Simulation summary

According to SevenNet-l3i5 (machine-learned potential), a phosphorus substitutional on carbon (site 6 of 6) in GeSiC3 (Cm, No. 8) (1/18 substitution) has a substitution energy E_sub of -0.9 eV. At the r²SCAN+SOC level, a tantalum substitutional on scandium in ScPdNiGa (F-43m, No. 216) (1/8 substitution) shows a substitution energy E_sub of 1.2 eV. At the DFT-HSE06 level, a zinc substitutional on silicon in Hf2Si (I4/mcm, No. 140) (1/8 substitution) shows a substitution energy E_sub of 2.3 eV. According to BEEF-vdW, a nickel substitutional on copper in UCuAs2 (P4/nmm, No. 129) (1/8 substitution) (remark: doubtful: it includes the strain energy of another functional's geometry) has a substitution energy E_sub of -0.6 eV. At the rVV10 level, a platinum substitutional on silver in AgC4N3 (Ima2, No. 46) (1/6 substitution) shows a substitution energy E_sub of 1.1 eV. At the DFT-r2SCAN level, a cobalt substitutional on magnesium in MgVO3 (Cmcm, No. 63) (1/6 substitution) shows a substitution energy E_sub of 4.0 eV. According to DFT-PBEsol, a zirconium substitutional on tantalum (site 2 of 2) in K2BaTa3O9 (P-3m1, No. 164) (1/6 substitution) has a substitution energy E_sub of -1.6 eV. At the DFT-PBEsol level, a tantalum substitutional on copper in rhombohedral perovskite LaCuO3 (1/8 substitution) shows a substitution energy E_sub of -7.9 eV. According to SCAN+rVV10, a tellurium substitutional on arsenic (site 3 of 3) in Al6P2As3Sb (P3m1, No. 156) (1/12 substitution) (remark: doubtful: it includes the strain energy of another functional's geometry) has a substitution energy E_sub of 1.5 eV. According to DFT-r2SCAN, Nb substituting for Hf (site 2 of 2) in Hf4GaSnN2 (P-6m2) (1 in 16) has a substitution energy E_sub of 0.9 eV. At the PET-MAD-S 1.6 (machine-learned potential) level, Cl substituting for Se in NbMoS3Se (P1) (1 in 6) (remark: doubtful: it includes the strain energy of another functional's geometry) shows a substitution energy E_sub of -1.0 eV. At the SevenNet-0 (machine-learned potential) level, Na substituting for Si in ZrSiO4 (I41/amd) (1 in 6) shows a substitution energy E_sub of 10.8 eV. At the GAM level, a bismuth substitutional on calcium in orthorhombic CaVO3 (Pnma, No. 62) (1/8 substitution) (remark: doubtful: it includes the strain energy of another functional's geometry) shows a substitution energy E_sub of 3.6 eV. According to rev-vdW-DF2, an antimony substitutional on tin in Au4Sn3 (I-43d, No. 220) (1/12 substitution) (remark: doubtful: it includes the strain energy of another functional's geometry) has a substitution energy E_sub of 0.3 eV. According to MACE-MPA-0 (machine-learned potential), a vanadium substitutional on yttrium in ThSi2-type YSi2 (1/10 substitution) has a substitution energy E_sub of 3.2 eV. According to PBEsol+D3(BJ), a zinc substitutional on lithium in KLiCu2Br4 (I222, No. 23) (1/4 substitution) (remark: doubtful: it includes the strain energy of another functional's geometry) has a substitution energy E_sub of 3.7 eV. According to OFR2, a potassium substitutional on strontium in Sr2Pt3AgSb4 (C222, No. 21) (1/6 substitution) (remark: doubtful: it includes the strain energy of another functional's geometry) has a substitution energy E_sub of 1.6 eV. According to DFT-HSE06, a hafnium substitutional on scandium (site 2 of 3) in Sc5Ir3 (P-1, No. 2) (1/20 substitution) has a substitution energy E_sub of 0.2 eV. According to DFT-HSE06, a sulfur substitutional on oxygen (site 1 of 2) in ScGe2TaO8 (I-4m2, No. 119) (1/32 substitution) has a substitution energy E_sub of 4.3 eV. At the DFT-HSE06 level, Pb substituting for Al in Ta2NiAl3 (R-3m) (1 in 12) shows a substitution energy E_sub of 2.6 eV. According to vdW-DF3-opt2, an antimony substitutional on tin in IrSn2 (Fm-3m, No. 225) (1/16 substitution) has a substitution energy E_sub of 0.1 eV. According to DFT-r2SCAN, an aluminum substitutional on chromium in Cr2GaN MAX phase (1/16 substitution) (remark: doubtful: the cells may be in different spin or electronic states, so their differences needn't come from the stated change) has a substitution energy E_sub of -0.4 eV. At the r²SCAN+SOC level, a chlorine substitutional on tellurium in La3Te4 (I-43d, No. 220) (1/16 substitution) (remark: doubtful: it includes the strain energy of another functional's geometry) shows a substitution energy E_sub of -0.5 eV. According to DFT (LDA), Se substituting for Te in W3MoS7Te (P3m1) (1 in 4) (remark: doubtful: it includes the strain energy of another functional's geometry) has a substitution energy E_sub of -1.2 eV.